r²SCAN on HSE06 geometries predicts that Mo<sub>Ga</sub> in alpha-gallium nitride (charge state +1, S = 1, approximately C_3v symmetry) has a total spin population on the Ga atoms of 0.16 electrons, a total spin population on the Mo atoms of 1.52 electrons and a total spin population on the N atoms of 0.32 electrons.